Simulation summary

crystal	symmetry	functional	result	measured
trigonal LiCuMnSe<sub>2</sub>	P3m1, #156	r²SCAN	formation energy from the elements -0.83 eV atom⁻¹	-
tetragonal Nb<sub>4</sub>Ni<sub>6</sub>Sn<sub>5</sub>	I-4, #82	GGA-PBE	net magnetization 0.00 μB per atom	-
tetragonal Na<sub>2</sub>Be<sub>5</sub>P<sub>4</sub>	P-4m2, #115	r²SCAN	theoretical direct gap E<sub>g</sub>^dir 1.16 eV	-
CsBF4	Pnma	r2SCAN0	formation energy from the elements -3.35 eV atom⁻¹	formation enthalpy = -1887.8 kJ/mol, or -3.261 eV/atom (298 K)
cubic titanium difluoride	Fm-3m, #225	r²SCAN	crystallographic density D<sub>x</sub> 4.21 g/cm^3; formation energy ΔE<sub>cp</sub> relative to the most competing phases 51 meV/atom; cohesive energy (E<sub>coh</sub>) 5.36 eV atom⁻¹	TiF2 (phase not stated): density = 3.79 g/cm³ (powder, 298 K)
monoclinic Fr<sub>2</sub>MnF<sub>5</sub>	C2, #5	r2SCAN+U+rVV10	V/N 19.4 Å^3/atom	-
tetragonal HgAt	I4/mmm, #139	HSE	theoretical bandgap energy 1.49 eV	-
rhombohedral Co<sub>3</sub>Fe<sub>2</sub>TiO<sub>8</sub>	R-3m, #166	r2SCAN+U	net magnetization 0.07 μB per atom	-